Simulation summary

Calculations on Ru₂Al₃ in P-3m1 with r²SCAN yield a density of 6.135 g/cm³, a mean distance to the nearest neighbour of 2.495 Å, a lattice constant a of 4.188 Å, a lattice constant c of 5.044 Å and a mean distance from the Ru site to its 11 nearest neighbours of 2.650 Å.
With GGA-PBEsol, we obtain for ScPdGa in P-6m2 a density of 7.245 g/cm³, a mean distance to the nearest neighbour of 2.657 Å, a lattice constant a of 4.348 Å, a lattice constant c of 3.094 Å and a mean distance from the Sc site to its 14 nearest neighbours of 2.970 Å.
With r²SCAN, we obtain for HfSn₂O₆ in P-31m a density of 7.814 g/cm³, a mean distance to the nearest neighbour of 2.072 Å, a lattice constant a of 5.255 Å, a lattice constant c of 4.549 Å and a mean distance from the Sn site to its 6 nearest neighbours of 2.067 Å.
Calculations on Al₇N₂P₅ in R3m with r²SCAN yield a density of 2.526 g/cm³, a mean distance to the nearest neighbour of 2.169 Å, a lattice constant a of 3.659 Å and a mean distance from the Al site to its first shell of neighbours of 2.245 Å.
Calculations on HfSnS₃Se in Pm with r2SCAN+D3(BJ) yield a density of 5.490 g/cm³, a mean distance to the nearest neighbour of 2.566 Å, a lattice constant a of 6.027 Å, a lattice constant b of 3.671 Å, a lattice constant c of 6.460 Å and a β of the conventional cell of 91.59 °.
With r²SCAN, we obtain for MgYZn₂Pb in I-4m2 a density of 6.952 g/cm³, a mean distance to the nearest neighbour of 2.691 Å, a lattice constant a of 4.293 Å, a lattice constant c of 11.69 Å and a mean distance from the Pb site to its 8 nearest neighbours of 2.906 Å.
Calculations on MgPdAgIn in F-43m with r²SCAN yield a density of 8.359 g/cm³, a mean distance to the nearest neighbour of 2.836 Å, a lattice constant a of 6.549 Å and a mean distance from the Pd site to its 8 nearest neighbours of 2.836 Å.
Calculations on Co2SiGe2 in P-3m1 with r²SCAN yield a density of 7.535 g/cm³, a mean distance to the nearest neighbour of 2.388 Å, a lattice constant a of 3.925 Å, a lattice constant c of 4.811 Å and a mean distance from the Si site to its 6 nearest neighbours of 2.378 Å.
Calculations on Mg₅S₃Se₂ in Cm with HSE06 yield a density of 2.589 g/cm³, a mean distance to the nearest neighbour of 2.476 Å, a lattice constant a of 13.56 Å, a lattice constant b of 4.085 Å, a lattice constant c of 10.01 Å and a β of the conventional cell of 119.6 °.
Calculations on SrAuSn in P4/nmm with r²SCAN yield a density of 7.839 g/cm³, a mean distance to the nearest neighbour of 3.001 Å, a lattice constant a of 4.839 Å, a lattice constant c of 7.295 Å and a mean distance from the Au site to its 4 nearest neighbours of 2.854 Å.
With GGA-PBEsol, we obtain for Ba2Lu2AgAuSe2Te4 in Amm2 a density of 7.828 g/cm³, a mean distance to the nearest neighbour of 2.806 Å, a lattice constant a of 10.75 Å, a lattice constant b of 4.336 Å, a lattice constant c of 14.55 Å and a mean distance from the Lu site to its 10 nearest neighbours of 3.184 Å.
With r²SCAN, we obtain for LuSbO₂ in C2/m a density of 8.153 g/cm³, a mean distance to the nearest neighbour of 2.245 Å and a mean distance from Sb to its 2 nearest neighbours of 2.284 Å.